r2SCAN run on wurtzite gallium nitride, pair made of gallium-site cadmium and nitrogen-site fluorine (Cd_Ga–F_N), in its lowest form at each charge (remark: not checked against measurements) finished: relaxation volume in charge state -1 with the Fermi level at the valence band maximum = 11.9 Å³, ΔV_rel (q = -1, EF = EC) = 6.2 Å³, gradient of formation energy against tensile biaxial strain, (001) plane, charge -1, p-type limit (EF at VBM) = -89 meV/%, strain sensitivity of the defect formation energy under [100] uniaxial tensile stress, signed minimum over orientations (q = -1, Fermi level at VBM) = -44 meV/%, max. dE_f/dε over orientations (uniaxial stress ∥ [100], tensile ε > 0, q = -1, EF = E_VBM) = -8 meV/%
optB86b-vdW on r2SCAN geometries run on hexagonal tantalum nitride [P6̄2m, #189], interstitial nickel (Niᵢ) (remark: not checked against measurements; may not be converged with the cell's size) finished: solution energy of Ni relative to bulk Ni = 5.50 eV